crystal & system & functional & remark & shortest Al-Ni distance from the antisite atom [Å] & shortest Al-Ru distance from the antisite atom [Å] & shortest Al-Al distance from the antisite atom [Å] & Bader charge of the Al antisite atom [e] & Voronoi volume of the Al antisite atom [Å³] \\
\hline
Al substituting for Ni at the coincidence interface of NiAl(110) with Ru(0001) & most stable site, one antisite atom per 0.93 nm², matched at 8:15 surface cells, rotated by 30°, Ru strained by -0.2% and -2.2% & DFT-r2SCAN & an idealized interface, with no sites tried inside the Ru & 2.36 & 2.42 & 2.60 & 1.48 & 13.2 \\